Computed values

compound & theory & remark & share of linked metal-oxygen polyhedra that share a corner [%] & share of linked metal-oxygen polyhedra that share an edge [%] & share of linked metal-oxygen polyhedra that share a face [%] \\
\hline
amorphous oxide of tin and zinc, metal atomic ratio 1:1 & r²SCAN & a learned potential made the glass; not checked against measurements & 76 & 23 & 1 \\